First-principles data

Q: What does PBEsol on HSE06 bands with spin–orbit coupling give for BaCa3Te4 (Pm-3m)?
A: The electron mobility at 300 K (mean over directions) is 55.84 cm²/(V s) and the hole mobility at 300 K (mean over directions) is 47.70 cm²/(V s).

Task: estimate the PBEsol result for trigonal SeZr₂ (P-3m1) (in the Zr₂S lattice) (remark: without LO-TO splitting).
Answer: top optical phonon 286 cm-1